Calculated properties

| compound | space group | functional | remark | result |
|---|---|---|---|---|
| Ba2Y(CO3)2F3 | Pbcn | HSE06 | - | electronic contribution to the dielectric constant 2.65; RI 1.63; birefringence 0.042; reflectance R (hν < E_g) 0.057; electronic polarizability α_e 16.5 Å³ per formula unit |
| aluminum ruthenium fluoride (AlRuF₆) | R3̄ | r²SCAN and HSE06 | - | electronic contribution to the dielectric constant 2.42; ionic dielectric constant 2.54; RI 1.56; birefringence 0.008; reflectance R (hν < E_g) 0.047; electronic polarizability α_e 7.01 Å³ per formula unit |
| YSrSi₄N₇ | P6₃mc | r²SCAN | has imaginary modes | electronic contribution to the dielectric constant 4.71; RI 2.17; birefringence 0.002; reflectance R (hν < E_g) 0.136; electronic polarizability α_e 20.3 Å³ per formula unit; highest infrared-active longitudinal optical mode frequency 1074 cm^-1 |
| BiMgO₅As | P1̄ | r²SCAN | - | electronic contribution to the dielectric constant 3.83; ionic dielectric constant 8.77; RI 1.96; birefringence 0.152; reflectance R (hν < E_g) 0.105; electronic polarizability α_e 12.3 Å³ per formula unit |
| KHC₃O₂ | P2₁/c | HSE06 | - | electronic contribution to the dielectric constant 2.73; RI 1.65; birefringence 0.265; reflectance R (hν < E_g) 0.060; electronic polarizability α_e 7.80 Å³ per formula unit |
| Y2NCl3 | Pbcn | HSE06 | - | electronic contribution to the dielectric constant 3.86; RI 1.97; birefringence 0.085; reflectance R (hν < E_g) 0.106; electronic polarizability α_e 15.3 Å³ per formula unit |
| Mn2HfWO8 | Cmmm | HSE06 | - | electronic contribution to the dielectric constant 5.12; RI 2.26; birefringence 0.429; reflectance R (hν < E_g) 0.150; electronic polarizability α_e 19.0 Å³ per formula unit |
| Bi₄O₉B₂ | P2₁/c | r²SCAN | - | electronic contribution to the dielectric constant 5.00; ionic dielectric constant 42.7; RI 2.24; birefringence 0.045; reflectance R (hν < E_g) 0.146; electronic polarizability α_e 27.9 Å³ per formula unit |